molybdenum ditelluride, substitutional chromium on the molybdenum site in a sheet, 1-in-12 replacement by HSE12+SOC -> electron affinity 3.72 eV
pyrite-type SnN2, (001) surface, t_film = 5.1 Å by PBEsol -> electron affinity 4.11 eV
YNbO4 [P2/c], (010) surface, 5.4 Å film by HSE06 -> electron affinity 2.52 eV
ZnCdSSe [Pmn21], (110) surface, t_film = 14.0 Å by HISS -> electron affinity 3.86 eV
tetragonal thallium monosulfide [I4/mcm], (100) surface, t_film = 11.5 Å by HSE06 -> electron affinity 4.34 eV
hexagonal YH3O3, (0001) surface, t_film = 3.5 Å by HSE12s -> electron affinity 1.07 eV
SbSeCl [P63mc], ultrathin sheet, 2-layer slab by HSE06+D3 (remark: doubtful) -> electron affinity 5.95 eV
rubidium calcium chloride [R3c], (11-20) surface, t_film = 3.8 Å by BEEF-vdW -> electron affinity 2.94 eV
BaGeP2 [I-42d], (110) surface, t_film = 15.2 Å by PBEsol -> electron affinity 3.11 eV
Co2TeO3Cl2, sheet by r2SCAN-L -> electron affinity 6.01 eV
CrNa3O4, thin film exposing the (100) face, thickness ≈ 10 Å, indices referred to the ordered cell, S substituted for the outermost O by MS-B86bl -> electron affinity 4.47 eV
KP [P212121], (100) surface, 12.0 Å film by PBEsol -> electron affinity 2.47 eV
MgCa2Se3 [Immm], (100) surface, t_film = 4.0 Å by r2SCAN -> electron affinity 2.30 eV
cadmium oxide, thin film exposing the (110) face, ~11 Å thick, outermost Cd replaced by Zn by LDA -> electron affinity 5.74 eV
Sn2GeSi [Ama2], (100) surface, H-terminated 8.5 Å slab by HISS (remark: doubtful: this k-mesh is coarse for a metal) -> electron affinity 3.35 eV
ReTe2, neutral Te vacancy (site 1 of 4) in a sheet, 36-atom cell by HISS (remark: doubtful) -> electron affinity 3.87 eV
In2GaP2As [I-4m2], (100) surface, 6.1 Å film by HSE06 -> electron affinity 4.54 eV
GdCsTe4 [P4/nbm], (100) surface, t_film = 13.5 Å by HISS -> electron affinity 3.32 eV
In2ScYN4 [P21/m], (010) surface, t_film = 8.3 Å by HSE06 -> electron affinity 3.47 eV
SiAsS [P-1], sheet, 2 layers by LDA -> electron affinity 4.21 eV
SnZrS4 [C2/c], ultrathin sheet, layer number N = 1 by rev-vdW-DF2 -> electron affinity 5.90 eV
PtCaH4 [Immm], (100) surface, t_film = 11.6 Å by r2SCAN -> electron affinity 3.60 eV
TaBa2RbO5 [Immm], (100) surface, t_film = 4.0 Å by PBEsol -> electron affinity 1.26 eV
Zr2Hf3S2Se8 [Cm], ultrathin sheet, layer number N = 1 by r2SCAN+rVV10 -> electron affinity 5.08 eV